We ran LDA on antimony replacing tin in hexagonal Ni10Sn3 (P63/m, No. 176) (site fraction 1/6) (remark: doubtful: it includes the strain energy of another functional's geometry) and found that its substitution energy is 0.20 eV.
When monoclinic Mg4Pt2Ga3(001) surface (C2/m, No. 12) (10.9-Å-thick slab) is calculated with r²SCAN, the surface energy σ is 1.04 J/m^2.
When arsenic replacing antimony in monoclinic Ga2AlPSb2 (Cm, No. 8) (site fraction 1/10) is calculated with GGA-PBEsol (remark: doubtful: the k-points may have missed a band edge, or a crossing of bands), the calculated largest eigenvalue gap in the neighborhood of the Fermi level is 0.773 eV and the calculated highest occupied to lowest unoccupied eigenvalue gap is 0.773 eV.
We ran r²SCAN on hexagonal ZrAgAl (P-62m, No. 189) and found that its near-Fermi-level density of states (DOS, window half-width ≈ 0.2 eV) is 0.360 states/eV per atom.
We ran GGA-PBEsol on rhombohedral KSnF3(10-11) surface (R-3, No. 148) (10.7-Å-thick slab) and found that its CBM depth below vacuum is 1.45 eV.
We ran LDA on tetragonal ScAgTe2(001) surface (P-421m, No. 113) (4.6-Å-thick slab) and found that its ionization potential (IP) is 5.85 eV.
We ran TPSS on a freestanding sheet of hexagonal LaFI2 (P63/mmc, No. 194) (2L) and found that its ionization potential (IP) is 6.52 eV.
We ran GGA-PBEsol on tetragonal ordered ZrIn0.5Al0.5(100) surface (I-4m2, No. 119) (4.1-Å-thick slab) and found that its near-Fermi-level density of states (DOS, window half-width ≈ 0.2 eV) is 0.783 states/eV per atom.